Calculations on the reaction H2Se(g) → SeH* + H* (dissociative adsorption) at neighbouring atoms of two dimers in one row (bare Ge and bare Ge) on clean Ge(001)-2x1 (surface supercell of 2.56 nm²) with r2SCAN+rVV10 yield a zero-point energy correction to the activation energy from the adsorbed state of -0.07 eV, a zero-point energy correction to the transition-state energy relative to the separated reactants of -0.01 eV, a ZPE correction to the adsorption energy of the unreacted adsorbed state of 0.06 eV and a difference in zero-point energy between the product and the separated reactants (product minus reactants) of 0.05 eV.